{"formula": "Co1 Si1 Y1", "sg": "P4/nmm, No. 129", "xc": "DFT-HSE06", "remark": "doubtful: it relaxed to a cell whose proportions differ from the given one's by over 8%; without LO-TO splitting", "top optical phonon [cm⁻¹]": 318}
{"formula": "La2 Sn1 Zn2", "sg": "Immm, No. 71", "xc": "DFT-HSE06", "remark": "without LO-TO splitting", "top optical phonon [cm⁻¹]": 187}
{"formula": "Pd1 Rh1 Ti4", "sg": "P4/mmm, No. 123", "xc": "AM05", "remark": "without LO-TO splitting", "top optical phonon [cm⁻¹]": 332}
{"formula": "N1 Zn1", "sg": "F-43m, No. 216", "xc": "DFT (LDA)", "remark": "without LO-TO splitting", "top optical phonon [cm⁻¹]": 444}